DFT results

crystal & space group & case & theory & remark & result \\
\hline
α-phase Al₂O₃(0001) surface after hydroxylation, with an areal density of bridging OH of 15.3 nm⁻² & - & reaction O-H* + B2H6 → O-B2H5* + H2 (first ligand exchange), A = 1.37 nm² per surface cell & rev-vdW-DF2//r2SCAN+rVV10 & r2SCAN+rVV10 missed its lab check on barriers; a lower path may exist; other bonds change too & activation barrier (from an intermediate) 1.97 eV; transition-state energy (relative to the separated reactants) 1.30 eV; reverse barrier (from the adsorbed products) 0.55 eV; overall barrier (largest rise from any state to a later one, desorption included) 1.97 eV \\
a-SiCN:H with 39 at.% H (modeled as Si₃₆N₂₂C₂₈H₅₄) & - & one H2O molecule, diffusion bottleneck in a single cell, its center 1.94 Å from the closest atom of the guest-free glass, closest contact d(H···H) = 1.90 Å & r2SCAN+rVV10 & not checked against measurements; the glass is a bond-switching model; for the intact gas, which may also react with the glass & barrier to permeation (highest point of the easiest path through the glass, relative to the free gas) -0.02 eV; barrier to diffusion (highest point of the easiest path through the glass, relative to the lowest site) 0.64 eV; zero-point correction to the barrier to permeation 0.08 eV \\
amorphous InGaZnO4 of low density (5.53 g/cm³) & - & O atom (bonded to 1 Ga and 3 Zn; 3.59 Å from the defect) at an O vacancy holding one H (charge -1; as H on metal; the missing O was bonded to 1 Ga and 2 Zn; nearest metals Zn at 1.8 Å, Zn at 2.5 Å, Ga at 2.7 Å, Zn at 3.4 Å and Ga at 3.8 Å) & r2SCAN meta-GGA & not checked against measurements; a learned potential made the glass; metals trap two of the electrons, and in HSE06 such forms are almost never as stable as charge +1; without the cell's charged background, about 0.2 eV higher per unit of positive charge; with the core hole its sign may differ & initial-state O 1s binding-energy shift (relative to its element's mean in the defect-free film) 0.38 eV; initial-state O 1s binding-energy shift (relative to the same atom without the defect) -0.12 eV \\
free-standing (110) slab of tetragonal (P42/nmc) Hf₀.₅Zr₀.₅O₂ with 2 cation layers & - & indices w.r.t. 3.6×3.6×5.2 Å cell, alt. Hf/Zr planes, clean, symmetry locked & HSE06 on r2SCAN+rVV10 geometries & this method missed its lab check; keeps its phase only while its symmetry is held; the k-mesh can miss a band edge & ionisation energy (from the bulk band edge, mean of both faces) 9.50 eV \\
thermal ALD of Ni2Si on Ni-terminated δ-Ni2Si(100) (axes b < a < c) from NiCp(NO), then SiH4 & - & doses: 10 Pa for 2 s then 100 Pa for 10 s, with 5 s purges & a mean-field microkinetic model on r2SCAN+rVV10//rev-vdW-DF2 (worse than guessing on published processes) & this model missed its lab check; the precursor already loosens a ligand as it lands; the model has no sink for the precursor's carbon, so any that stays limits growth; saturation is unsure, as dense layers rebuild the surface; self-limited growth, off the film's composition, with solid SiC favoured & net Ni growth per cycle (200 °C) 6.1 atoms/nm²; net Si growth per cycle (200 °C) 12 atoms/nm²; net Ni growth per cycle (300 °C) 5.2 atoms/nm²; net Si growth per cycle (300 °C) 10 atoms/nm² \\
amorphous In-Ga-Zn oxide (In:Ga:Zn = 3:1:1) & - & In atom (bonded to 5 O; 3.87 Å from the defect) at an O vacancy (charge +2; the missing O was bonded to 3 In; nearest metals In at 2.6 Å, In at 2.6 Å, In at 2.7 Å, In at 3.1 Å and In at 3.5 Å) & HSE06 on r2SCAN geometries & such values missed their lab check, which had only other elements; a learned potential made the glass & quadrupole coupling C_Q of ¹¹⁵In -151 MHz \\
monoclinic ZrO2 & P21/c & Al on Zr's site, charge 0, spin 1/2, about C1 symmetry, nucleus: O with 1 Al at 2.11 Å and 2 Zr at 2.32 to 2.34 Å, with the most spin & DD-PBE0 on HSE06 geometries & a lower, rearranged state exists & isotropic ¹⁷O hyperfine coupling a -45.6 MHz; axial ¹⁷O hyperfine coupling b (A∥ = a + 2b) -127 MHz; quadrupole coupling eQVzz/h of ¹⁷O -14.4 MHz; net spin on the atom (in its Voronoi cell) 0.874 electrons \\
oxidative addition Co(CO)₃(g) + SiH₄(g) → CoH(SiH₃)(CO)₃(g) & - & - & ωB97X-D3(BJ) & the bond is only partly broken in the product & reaction entropy at 298 K and 1 bar -123.5 J/(mol K); zero-point contribution to the reaction enthalpy 6.8 kJ/mol \\
palladium monosilicide & #62 & Si monovacancy (VSi) & RPBE + dilute-defect thermodynamics & the same calculation in r2SCAN missed its lab check on diffusion in compounds & effective (Arrhenius) formation energy at 300 °C (stoichiometric crystal) 0.74 eV; effective (Arrhenius) formation energy at 300 °C (0.2 at.% excess Pd) 0.00 eV; effective (Arrhenius) formation energy at 300 °C (0.2 at.% excess Si) 1.38 eV \\
gas-phase dissociative electron attachment e⁻ + BuPO3H2 → CH2CH2P(O)(OH)2 + C2H5⁻ & - & parent molecule: butylphosphonic acid & B2GP-PLYP-D3(BJ)//ωB97X-D3(BJ) & not checked against measurements & thermochemical threshold energy at 0 K 3.98 eV \\
HfCl₄/Si₀.₅Ge₀.₅(100) with OH bonded to the dimer Si and H bonded to the dimer Ge, alternating from side to side along the row & - & intact molecule, surface coverage 0.82 nm^-2 & HSE06-D3//r2SCAN+rVV10 & not checked against measurements; one random arrangement of the alloy & adsorption energy (negative if bound) -1.36 eV \\
monoclinic hafnium oxide & #14 & Hf-site Ca (CaHf) & r2SCAN with HSE06 band edges & a further charge may be stable & highest stable charge 0.00 e; lowest stable charge -2 e \\
a-Ga-Zn-O (cation ratio Ga:Zn = 5:1) & - & O atom (bonded to 3 Ga; 2.71 Å from the defect) at an O vacancy holding two H (charge +2; as one H on metal and a hydroxyl; the missing O was bonded to 3 Ga; nearest metals Ga at 1.8 Å, Ga at 1.9 Å, Ga at 2.2 Å, Ga at 3.4 Å and Ga at 3.7 Å) & r2SCAN meta-GGA & such values missed their lab check; a learned potential made the glass & quadrupole coupling C_Q of ¹⁷O 5.64 MHz; field-gradient asymmetry η 0.37 \\
hydroxylated α-cristobalite SiO₂(101) (4.9 OH/nm², single silanols) & - & etch step (*O)SiF3 + CH3F(g) → *OCH3 + SiF4(g) (CH3F breaking the last Si-O back bond; once the site has reacted with 2 HF), simulation cell of 1.63 nm² & HSE06-D3(BJ)//r2SCAN+rVV10 & r2SCAN+rVV10 missed its lab check on barriers; a higher saddle may lie on the way; the saddle covers only a later part of the step; the saddle covers only part of the step & reverse barrier (from the adsorbed products) 2.69 eV \\
titanium nitride & #225 & oxygen trapped by the nitrogen vacancy, O coordinated by 6 Ti & r2SCAN meta-GGA & - & shortest O-Ti distance 2.21 Å; distance of O from the nearest ideal N site (a vacated one) 0.00 Å \\
initially bare rutile TiO2(110), after replacing 1.7 O per nm² by 2 Cl each & - & reaction O(surface) + 2 HCl(g) → 2 Cl(surface) + H2O(g), 1.15 nm² cell & HSE06//r2SCAN+rVV10 & not checked against measurements; a rebuilt layer, which a real surface needn't reach; sensitive to the slab's thickness & mean reaction energy (from zero up to this coverage) -0.94 eV; mean reaction energy (from 0.9 per nm² up to this coverage) -0.85 eV \\
uncovered (110) face of molybdenum & - & C atom (in C8H10O2Ru; bonded to 3 H and C; one of 2 alike) of the adsorbed product of the step Ru(dmbd)(CO)3 → Ru(dmbd)(CO)2* + CO* (dmbd = 2,3-dimethylbutadiene), 0.89 nm⁻² coverage & PBEsol ΔSCF on r2SCAN+rVV10 geometries & not checked against measurements; the product may have lower forms; a charge-transfer final state, so the main line may lie higher & core-level C 1s binding-energy shift (relative to C bonded to 3 H and C in gaseous Ru(dmbd)(CO)3, after adding the adsorbate-free surface's work function) -1.35 eV \\
gas-phase addition TS for MoO₂I₂ + SiH₄ → MoO(SiH₃)(OH)I₂ & - & on the singlet potential energy surface & ωB97X-D3(BJ) & - & H-Si distance (breaking bond) 1.86 Å; H-Si Mayer bond order (breaking bond) 0.27; Mo-Si distance (forming bond) 2.73 Å; Mo-Si Mayer bond order (forming bond) 0.65; H-O distance (forming bond) 1.29 Å; H-O Mayer bond order (forming bond) 0.38 \\
amorphous In-Ga-Zn oxide (In:Ga:Zn = 1:3:6) & - & Zn atom (bonded to 4 O; 3.48 Å from the defect) at an O vacancy holding one H (charge -1; as H on metal; the missing O was bonded to 1 In and 2 Zn; nearest metals Zn at 1.8 Å, In at 2.1 Å, Zn at 2.8 Å, Zn at 2.8 Å and Zn at 3.0 Å) & r2SCAN meta-GGA & not checked against measurements; a learned potential made the glass; it may ionize in a larger cell; metals trap two of the electrons, and in HSE06 such forms are almost never as stable as charge +1; without the cell's charged background, about 0.2 eV higher per unit of positive charge; with the core hole its sign may differ & initial-state Zn 1s binding-energy shift (relative to its element's mean in the defect-free film) 0.05 eV; initial-state Zn 1s binding-energy shift (relative to the same atom without the defect) -0.08 eV \\
amorphous In-Ga oxide (In:Ga = 1:5) & - & metal atom (of those within 4 Å) whose 1s level changes most at an O vacancy (charge +2) & LAK ΔSCF on r2SCAN geometries & not checked against measurements; a learned potential made the glass; some sites include a lasting rearrangement of the glass & scatter (1σ) of the core-level Ga 2p binding-energy shift (over 6 sites where that is Ga) 0.29 eV \\
In-Ga-Zn oxide (amorphous, 5:1:6 metal atomic ratio) & - & Zn atom (bonded to 4 O; to 5 O without the defect; 2.31 Å from the defect) at interstitial H (charge -1; as a hydroxyl; nearest metals Zn at 2.3 Å, Zn at 2.4 Å, In at 2.7 Å, In at 2.7 Å and In at 3.1 Å) & HSE06 on r2SCAN geometries & such values missed their lab check; a learned potential made the glass; metals trap two of the electrons, and in HSE06 such forms are almost never as stable as charge +1; includes a lasting rearrangement of the glass & quadrupole coupling C_Q of ⁶⁷Zn 24.1 MHz \\
Si(110) with one chemisorbed hydrogen atom on every atop site & - & recoil ejection of H from the surface, outward normal impulse on an outermost hydrogen atom bound to 1 surface silicon atom, 1.25 nm² simulation cell at 0 K & r2SCAN meta-GGA & this method missed its lab check on differences between elements' cohesive energies & frozen-atom removal energy (to take neutral H far away with every atom frozen) 3.49 eV \\
CaF2-type nickel disilicide & - & Ni-site Ge (GeNi) & DFT (PBEsol) & not checked against measurements & change in formation energy at a hydrostatic volume change of -1.5% 224 meV; change in formation energy at a hydrostatic volume change of +1.5% -219 meV; change in formation energy at -2% biaxial strain in the (001) plane 307 meV; change in formation energy at +2% biaxial strain in the (001) plane -19 meV; change in formation energy at -1% strain under uniaxial stress along [100] 42 meV; change in formation energy at +1% strain under uniaxial stress along [100] -8 meV \\
LaCl₃(10-10) slab & - & reaction La(hfac)2* + Cl* → La vacancy + LaCl(hfac)2(g) at a top La atom (originally bonded to 8 Cl), surface area of 1.96 nm² per cell & HSE06-D3(BJ)//r2SCAN+rVV10 & not checked against measurements & desorption energy of the etch product 4.23 eV \\
the gas-phase dissociative ionization e⁻ + PdOF → PdF + O⁺ + 2 e⁻ & - & - & PBE0-D3(BJ)//ωB97X-D3(BJ) & not checked against measurements & thermochemical threshold energy at 0 K 16.68 eV \\
Si dangling bond (backed by three C) with P in place of the Si near the interface of SiO2 on the polar faces of 4H-SiC (model 3) & - & depth 0.7 Å in the 4H-SiC, SiO₂ on Si-face (0001), interface 1 & r2SCAN meta-GGA & one site in one model; not checked against measurements & passivation reaction energy (negative if exothermic) exchanging atoms with black P and Si (Fermi level at mid-gap of 4H-SiC) -0.21 eV \\
4H-silicon carbide & - & Cl-vacancy pair (ClC–VC), h-site C next to h-site C, N↑ − N↓ equivalent to 1 μB with defect charge +2 and 0 μB with defect charge +1, not the ground-state form but a metastable one at charge +2 & HSE06 hybrid DFT & such values missed their lab check & emission width at 0 K (electron capture at charge +2) 0.39 eV; emission width at 0 K (hole capture at charge +1) 0.37 eV \\
Si–Si scission by aqueous NH₄⁺/HF₂⁻ in SiH₂(SiH₃)-SiH₃ (Si cluster model) & - & 3 more explicit waters, c(etchant) = 1 mol/L, etchant preassembled, direct reaction with no adduct, alternative to the lowest route found & ωB97M-V/SMD//B3LYP-D4 & this method missed its lab check & Gibbs energy barrier at 25 °C (largest rise from the reactants or any minimum reached first) 104.1 kJ/mol \\
In-Ga-Zn oxide (amorphous, 4:2:3 metal atomic ratio) & - & O atom (bonded to 2 In, 1 Ga and 1 Zn at 1.89 to 2.32 Å), defect-free quenched configuration #3 & r2SCAN meta-GGA & such values missed their lab check; a learned potential made the glass; the sign means little, as η is near 1 & quadrupole coupling C_Q of ¹⁷O -2.23 MHz; field-gradient asymmetry η 0.91 \\
an isolated pair of neutral Br and Lu atoms & - & lowest electronic state found, head-on collision, by centre-of-mass energy & scalar-relativistic ωB97M-V & not checked against measurements & distance of closest approach (at 1 eV) 1.874 Å; distance of closest approach (at 3 eV) 1.811 Å; distance of closest approach (at 10 eV) 1.663 Å; distance of closest approach (at 30 eV) 1.448 Å; distance of closest approach (at 100 eV) 1.162 Å; distance of closest approach (at 300 eV) 0.912 Å \\
short-circuited NiAl/BaTiO₃/NiAl (001) heterostructure with Ni-terminated NiAl and with BaTiO₃ in the tetragonal P4mm phase & - & 17 cation-containing layers, TiO₂ facing the electrodes, NiAl of CsCl type strained into registry with the film, atomically abrupt, monodomain & RPBE on r2SCAN+rVV10 geometries & not checked against measurements; carriers spilled into the film in r2SCAN+rVV10, so barriers and fields reflect a pinned band edge, not the interface & out-of-plane electric field in the film (negative if it opposes the polarization) -1.0 MV/cm \\
tungstenite (tungsten disulfide) & #194 & Al interstitial defect (Alᵢ), optimal growth conditions for doping, Al at -1.09 eV on a chemical-potential scale where the pure element is 0 & r2SCAN+rVV10 with HSE06 band edges & a lower state may be missing; not checked against measurements & formation energy with Fermi level at valence band top (charge +3) 1.94 eV; formation energy with Fermi level at valence band top (charge +2) 1.98 eV; formation energy with Fermi level at valence band top (charge +1) 2.39 eV; formation energy with Fermi level in mid gap 3.18 eV \\